Simulation summary

The reaction C4H12NSi* + H2 → C4H13NSi + H* at a full inhibitor layer of bis(dimethylamino)dimethylsilane (bound by SiMe2(NMe2)2 + H* → SiC4H12N* + C2H7N; 0.7 per nm²) on methyl-functionalized amorphous SiO$_{2}$ (model of SiOCH) with 2.8 Si-CH$_{3}$/nm² and 1.4 OH/nm² (A = 1.45 nm² per cell) was studied in rev-vdW-DF2//r²SCAN+rVV10 (remark: r2SCAN+rVV10 missed its lab check on layers' densities and losses; one patch of a glass that a learned potential made; the slab may have a lower form), where its E$_{a}$ from the adsorbed state equals 2.45 eV, its transition-state energy relative to the separated reactants equals 2.39 eV, its final-state energy with products adsorbed, relative to reactants at infinite separation equals 1.00 eV, its E(separated products) − E(separated reactants) equals 1.53 eV and its E$_{des}$ of the gaseous product equals 0.53 eV.